DFT results

crystal  system  functional  remark  Bader charge of the attacked Sn [e]  Bader charge of the leaving O [e]  Bader charge of the molecule's O [e]  Bader charge of the transferred H [e]
SnO2 in non-crystalline form  reaction Sn-O + CH3OH → Sn-OCH3 + H-O of one molecule with one Sn-O bond, product, from one representative scissile bond (2.28 Å) with the attacked Sn centre bound to 6 O and the leaving-group O bound to 3 Sn at 100° and 136° to the scissile bond  r²SCAN+rVV10  a learned potential made the glass; other bonds change too; the molecule falls apart with no barrier  2.52  -1.25  -1.24  0.63